Computed values

Calculations on CaTa2O6 (calcium metatantalate) (Imm2) with DFT (r2SCAN) yield a lowest zone-center optical phonon frequency (negative if imaginary) of -78.90 cm⁻¹, a mean electronic dielectric constant ε_∞ of 4.848 and a long-wavelength index of refraction (isotropic average) of 2.202.